A neutral Au interstitial in ZrAuGe2 (C2/m) (32-atom cell) was studied in r2SCAN, where its maximum atomic displacement in the host lattice equals 0.412 Å. Within r2SCAN, neutral interstitial C in AlSnS<sub>2</sub> (R-3m, #166) (28-atom supercell) is found to have a maximum atomic displacement in the host lattice of 0.994 Å. Within r2SCAN, the neutral Rh self-interstitial in Sr<sub>3</sub>Rh<sub>2</sub>Cu (R-3c, #167) (24-atom supercell) is found to have a maximum atomic displacement in the host lattice of 0.342 Å. The neutral O self-interstitial in HfGeO<sub>4</sub> (P2<sub>1</sub>2<sub>1</sub>2, #18) (24-atom supercell) was studied in r2SCAN, where its maximum atomic displacement in the host lattice equals 0.567 Å.